DFT results

near-interface N vacancy in Al$_{2}$O$_{3}$/Al$_{0.25}$Ga$_{0.75}$N(0001), 6.1 Å inside Al$_{0.25}$Ga$_{0.75}$N from its N-polar (000-1) interface with Al$_{2}$O$_{3}$ (interface 2), bonded to 1 Al and 3 Ga / TASK (remark: one site in one model; one charge is only metastable; the same calculation in HSE06 missed its lab check) / energy of the +2/+1 transition level relative to the valence-band edge of Al$_{0.25}$Ga$_{0.75}$N: -0.08 eV
V_N near the interfaces of Si$_{3}$N$_{4}$ on polar-terminated Al$_{0.25}$Ga$_{0.75}$N, 1.8 Å deep in a-Si$_{3}$N$_{4}$ on N-face Al$_{0.25}$Ga$_{0.75}$N (000-1), interface 2, 3 Si neighbours / HSE (remark: one site in one model; a metastable level; the glass itself may hold the carrier; the carrier is trapped on other atoms nearby; this method missed its lab check) / energy of the +1/0 transition level relative to the valence-band edge of Al$_{0.25}$Ga$_{0.75}$N: 3.24 eV / CTL (+1/0) depth below the Al$_{0.25}$Ga$_{0.75}$N CBM: 0.48 eV / Fermi level above the amorphous Si$_{3}$N$_{4}$ VBM at which charge states +1 and 0 have equal formation energy: 2.67 eV / E$_{CBM}$(a-Si$_{3}$N$_{4}$) − ε(+1/0): 1.77 eV